First-principles data

Crystal  Method  Shortest Sn-C bond length to the leaving ligand in the reactant [Å]  Upper end of the range of Sn–C distances to the leaving ligand in the optimized reactant structure [Å]  Total Wiberg-Mayer bond index to the leaving ligand  Relaxed bond stiffness (inverse compliance) of the bond being cleaved [N/m]  Σq_Bader over the atoms of the leaving ligand, reactant state [e]  D_e to unrelaxed fragments [kJ/mol]
gas-phase reaction SnCpMe3 → SnMe3 + Cp  PBE0-D3(BJ)  2.227  3.627  0.82  148  -0.47  289